First-principles data

mBEEF predicts that NiMgAs [F-43m, cubic] has a volume per atom of 15 Å^3/atom. r2SCAN+D3(BJ) predicts that C38H22 [P21/c, monoclinic] (remark: doubtful: the cell isn't fully relaxed) has an average electron effective mass of 3.27 mₑ.